When BaSr₂TiSn₂O₉ (P3m1) is calculated with rigid-ion Morse (force field), the Debye temperature Θ_D from the average sound velocity is 535.2 K. When Cd₂Sn₂P₃Sb (C2) is calculated with r2SCAN meta-GGA (remark: without LO-TO splitting), the highest-frequency Γ mode without LO–TO splitting is 328 cm⁻¹.